First-principles data

According to transition-state theory on RPBE//r²SCAN+rVV10, the etch step (*Ge)SiF3 → *GeF + SiF2(g) (SiF2 leaving; once the site has reacted with 2 F2; Ge in place of three of the site's Si neighbours) on Si(100)-(2×1), with one F on each dimer atom (1.18 nm² cell) (remark: r2SCAN+rVV10 missed its lab check on barriers; a higher saddle may lie on the way; the products lie above the transition state; the saddle may be that of another motion) has a log10 of the rate constant for crossing the barrier (in s⁻¹) at 25 °C of -21.5, a log10 of the rate constant for crossing the barrier (in s⁻¹) at 250 °C of -6.0 and a log10 of the rate constant for crossing the barrier (in s⁻¹) at 600 °C of 2.3.